Within r2SCAN + SOC + Boltzmann transport with a constant mean free path, ullmannite-type PdSbS (P2$_1$3) (r2SCAN-relaxed structure) (remark: not checked against measurements) is found to have a transverse orbital magnetoresistance Δρ/ρ (averaged over three axes, with field times mean free path at 100 T nm) of 2.1 %, a transverse orbital magnetoresistance Δρ/ρ (averaged over three axes, with field times mean free path at 1000 T nm) of 81 %, a longitudinal orbital magnetoresistance Δρ/ρ (averaged over three axes, with field times mean free path at 100 T nm) of 0.58 % and a longitudinal orbital magnetoresistance Δρ/ρ (averaged over three axes, with field times mean free path at 1000 T nm) of 12 %. Within r2SCAN + SOC + Boltzmann transport with a constant mean free path, BaSb$_3$ (C2/m) (structure relaxed with r2SCAN, axes chosen so that a > b > c) (remark: not checked against measurements; without dispersion, so weakly bound layers or chains may lie too far apart) is found to have a transverse orbital magnetoresistance Δρ/ρ (averaged over three axes, with field times mean free path at 100 T nm) of 2.5 %, a transverse orbital magnetoresistance Δρ/ρ (averaged over three axes, with field times mean free path at 1000 T nm) of 100 %, a longitudinal orbital magnetoresistance Δρ/ρ (averaged over three axes, with field times mean free path at 100 T nm) of 0.77 % and a longitudinal orbital magnetoresistance Δρ/ρ (averaged over three axes, with field times mean free path at 1000 T nm) of 12 %.